Simulation summary

Formula	System	Functional	Wiberg bond index between V and the ligand alcohol O	min. WBI, V–O(ligand carboxyl)	V–O(ligand carboxyl) Wiberg bond order (max.)	Wiberg bond index for V–O(oxido)	V–OH Wiberg bond index	Wiberg index of the vanadium–water bond
aqueous [VO(C6H5O7)(OH)(H2O)]⁻	distorted octahedral, singlet, ligand bound by 1 alcohol O and 2 carboxyl O, protonated at carboxyl O; ligand, in any protonation state: citrate	ωB97M-V/SMD//B3LYP-D4 with no outer waters	0.91	0.17	0.45	2.06	0.91	0.30